Simulation summary

compound; functional; first-neighbour Au distance at the step foot [Å]; Bader charge at the step's foot [e]; absolute Hirshfeld spin moment at the foot of the step [μ_B]
lone Sn adatom on stepped Au(111) at the B step (triangular microfacet); r2SCAN+rVV10; 2.78; 0.72; 0.00